DFT results

* Ga2AlNi3Fe3Ta3 (space group Imm2): hybrid DFT (HSE06) N(E) within ~0.4 eV of EF 0.199 states/eV per atom, spin polarization near the Fermi level 41.46 %, largest local magnetic moment (spin contribution) 1.756 μ_B
* Sn2MoHfS8 (space group C2/m), at 1 GPa: DFT (r2SCAN) N(E) within ~0.4 eV of EF 0.433 states/eV per atom
* Pd10TaZr (space group C2/m): hybrid DFT (HSE06) N(E) within ~0.4 eV of EF 0.301 states/eV per atom
* Al3MgBa (space group F222): MS2 N(E) within ~0.4 eV of EF 0.332 states/eV per atom
* In3ZrHf2Mg6 (space group C2/m), at 8 GPa: DFT (PBEsol) N(E) within ~0.4 eV of EF 0.416 states/eV per atom
* W3Nb (space group Pm-3n): DFT (r2SCAN) N(E) within ~0.4 eV of EF 0.669 states/eV per atom, maximum phonon frequency at Γ (simulation cell) 252.9 cm-1, ΔE_mix vs. Pm-3n W and Pm-3n Nb 77.94 meV/atom
* AgZnPt2La (space group F222): AM05 N(E) within ~0.4 eV of EF 0.439 states/eV per atom
* AlAgZr2 (space group Cmmm): hybrid DFT (HSE06) N(E) within ~0.4 eV of EF 0.644 states/eV per atom
* PdPtSn2 (space group Pmn21): revTPSS N(E) within ~0.4 eV of EF 0.280 states/eV per atom
* TaWPd6 (space group Cmmm): vdW-DF3-opt1 N(E) within ~0.4 eV of EF 0.516 states/eV per atom, energy relative to the composition-weighted average of TaPd3 and WPd3 in their I4/mmm forms -5.390 meV/atom
* Ni2La2AsSb (space group Amm2): vdW-DF2 N(E) within ~0.4 eV of EF 0.582 states/eV per atom
* Al3CuLa (space group Fmm2): hybrid DFT (HSE06) N(E) within ~0.4 eV of EF 0.243 states/eV per atom, maximum phonon frequency at Γ (simulation cell) 331.8 cm-1
* Au4Pt (space group I4/m): DFT (PBEsol) (remark: doubtful) N(E) within ~0.4 eV of EF 0.377 states/eV per atom
* Au2EuSrP2 (space group Imm2): PBEsol+U+SOC N(E) within ~0.4 eV of EF 0.196 states/eV per atom, largest local magnetic moment (spin contribution) 6.698 μ_B, magnitude of the largest atomic orbital magnetic moment 0.031 μ_B
* W2IrCu (space group Fmmm): vdW-DF-C09 N(E) within ~0.4 eV of EF 0.910 states/eV per atom
* TiSb2Rh9 (space group P-3m1), on the lattice of TiV2Rh9: r²SCAN+SOC N(E) within ~0.4 eV of EF 0.594 states/eV per atom
* SrNbP2O8 (space group C2/m): WC (remark: doubtful: a missing or small moment may come from starting with too little spin, or none) N(E) within ~0.4 eV of EF 0.450 states/eV per atom
* La6AsP3Se2 (space group C2), +1.6% biaxial strain in the (100) plane: DFT (r2SCAN) N(E) within ~0.4 eV of EF 0.343 states/eV per atom, strain energy per atom 5.401 meV/atom, mean in-plane normal stress in the tension-positive convention 1.879 GPa
* Zn2Sn4SeTe5 (space group P3m1): DFT (LDA) N(E) within ~0.4 eV of EF 0.243 states/eV per atom
* Pt5S3Se5Te2 (space group P3m1), -1% biaxial strain in the (0001) plane: rVV10 N(E) within ~0.4 eV of EF 0.311 states/eV per atom, strain energy per atom 1.959 meV/atom, mean in-plane normal stress in the tension-positive convention -1.500 GPa
* Cu3LiNi8 (space group P-3m1): DFT (PBEsol) N(E) within ~0.4 eV of EF 1.257 states/eV per atom, spin polarization near the Fermi level -42.87 %, GH 84.07 GPa, Young's modulus (Voigt–Reuss–Hill average) 219.2 GPa, elastic stiffness c11 341.3 GPa, elastic stiffness c12 128.8 GPa
* MnV2Hf (space group Immm): DFT (PBEsol) N(E) within ~0.4 eV of EF 1.036 states/eV per atom, maximum phonon frequency at Γ (simulation cell) 267.1 cm-1
* LiMgAu2 (space group Cmmm): optB88-vdW N(E) within ~0.4 eV of EF 0.272 states/eV per atom
* Hf3ZrV2N6 (space group P-6m2): DFT (PBEsol) N(E) within ~0.4 eV of EF 0.496 states/eV per atom, GH 144.4 GPa, Young's modulus (Voigt–Reuss–Hill average) 370.2 GPa, elastic stiffness c11 501.2 GPa, elastic stiffness c12 162.4 GPa, elastic stiffness c13 163.4 GPa
* Hg5SnSe5Te (space group P3m1): DFT (PBEsol) N(E) within ~0.4 eV of EF 0.330 states/eV per atom, GH 18.50 GPa, Young's modulus (Voigt–Reuss–Hill average) 50.76 GPa, elastic stiffness c11 88.61 GPa, elastic stiffness c12 56.81 GPa, elastic stiffness c13 53.43 GPa
* Si (space group Cmmm): DFT (PBEsol) N(E) within ~0.4 eV of EF 0.366 states/eV per atom, maximum phonon frequency at Γ (simulation cell) 346.4 cm-1
* SrLaPd4As4 (space group Cmmm): TM N(E) within ~0.4 eV of EF 0.372 states/eV per atom
* CaMg2BN3 (space group P63/mmc), -0.5% biaxial strain in the (0001) plane: DFT (PBEsol) N(E) within ~0.4 eV of EF 0.202 states/eV per atom, strain energy per atom 0.408 meV/atom, mean in-plane normal stress in the tension-positive convention -0.948 GPa
* Mo2WB6 (space group R-3m): vdW-DF3-opt1 N(E) within ~0.4 eV of EF 0.414 states/eV per atom
* WCr3Sb8 (space group P422), -2.4% biaxial strain in the (110) plane: DFT (PBEsol) N(E) within ~0.4 eV of EF 0.680 states/eV per atom, spin polarization near the Fermi level 18.14 %, largest local magnetic moment (spin contribution) 2.595 μ_B, strain energy per atom 15.37 meV/atom, mean in-plane normal stress in the tension-positive convention -5.298 GPa
* Y6C2NO3 (space group C2/m), at 6 GPa: hybrid DFT (HSE06) N(E) within ~0.4 eV of EF 0.116 states/eV per atom
* Pd3Hf (space group Pm-3m): DFT (r2SCAN) N(E) within ~0.4 eV of EF 0.388 states/eV per atom